DFT results

Ca2LaIn9 in P4/mmm / BEEF-vdW / DOS within ~0.4 eV of E_F 0.527 states/eV per atom
Ti2PtPdGa2 in P-6m2 / SCAN+rVV10 / DOS within ~0.4 eV of E_F 0.625 states/eV per atom
Ir5RhPt2Al8 in Fmmm / LDA / DOS within ~0.4 eV of E_F 0.260 states/eV per atom
AlB2-type ScB2, Sr on the Sc site, 1 out of 8 / HSE06 / DOS within ~0.4 eV of E_F 0.224 states/eV per atom